{"formula": "amorphous InGaZnO4 (a-InGaZnO4)", "case": "In atom (with a share of the trapped electrons; neighbours O at 2.06, 2.10, 2.20 and 2.35 Å; nearest metal Ga at 2.63 Å; 2.16 Å from the defect) at an O vacancy (charge 0; the missing O was bonded to 1 In and 2 Ga; nearest metals Ga at 1.9 Å, In at 2.2 Å, Ga at 3.0 Å, In at 3.0 Å and Zn at 3.5 Å)", "xc": "DFT-r2SCAN", "remark": "not checked against measurements; a learned potential made the glass; includes a lasting rearrangement of the glass; with the core hole its sign may differ", "initial-state contribution to the In 1s binding energy shift from the average over In atoms in the defect-free film [eV]": 0.00, "initial-state ΔBE(In 1s) vs. the same atom without the defect [eV]": -0.25}